Computed values

According to r2SCAN+rVV10, a self-localized electron in AgGaSiSe$_{4}$ (I-4) (remark: no self-trapped carrier was found) has a self-trapping energy of 0.00 eV.
At the r2SCAN level, a self-trapped electron in LaZnPO (P4/nmm) (remark: no self-trapped carrier was found) shows a self-trapping energy of 0.00 eV.
At the r2SCAN+rVV10 level, a self-localized electron in CdC$_{4}$N$_{2}$H$_{4}$Cl$_{2}$ (C2/m) shows a self-trapping energy of 0.36 eV, an energy level below the conduction band minimum of 0.94 eV, a lattice distortion energy of 0.58 eV and a hopping barrier of 0.09 eV.
According to r2SCAN, a self-localized electron in ZnTaO$_{3}$F (P-1) has a self-trapping energy of 0.56 eV, an energy level below the conduction band minimum of 1.50 eV, a lattice distortion energy of 0.94 eV and a hopping barrier of 0.11 eV.